| crystal | system | functional | remark | C_Q(¹⁷O) [MHz] |
|---|---|---|---|---|
| low-density amorphous InGaZnO₄ (5.24 g/cm³) | O atom (bonded to 2 In and 2 Zn; 3.16 Å from the defect) at an O vacancy (charge 0; the missing O was bonded to 2 Ga and 1 Zn; nearest metals Ga at 1.4 Å, Ga at 1.6 Å, Zn at 2.2 Å, Ga at 3.3 Å and In at 3.3 Å) | HSE06 on r²SCAN geometries | such values missed their lab check; a learned potential made the glass | -1.67 |